According to r²SCAN+rVV10, Ba$_{5}$Ag$_{2}$As$_{2}$S (C2/m, monoclinic) has a volume of 37.0 Å³ per atom.
At the r²SCANh level, Cs$_{8}$MnSn$_{8}$I$_{7}$O$_{48}$ (P312, trigonal) shows a calculated band gap with spin-orbit coupling of 1.58 eV, a density of 4.71 g/cm³ and an energy above competing phases of 103 meV/atom.
At the DFT (r2SCAN) level, dilute-limit Cu incorporation in Sc$_{3}$HfZrCN$_{4}$ (I4mm, tetragonal) shows a heat of solution of Cu of 2.94 eV, a heat of solution of Cu at saturation of 2.94 eV, a change of volume by one atom of Cu of 0.4 Å³ and an excess of the heat at saturation over that from the element of 0.00 eV.
At the r²SCAN+rVV10 level, CaBe$_{2}$As$_{2}$ (I4/mmm, tetragonal) shows a formation energy of -0.69 eV per atom.